DFT results

When a neutral La vacancy (next to 6 Ni and 12 Pt) in LaPt4Ni (space group P-31m) (36-atom cell, from the pure elements) is calculated with SevenNet-0 (machine-learned potential), the E_form is 5.8 eV.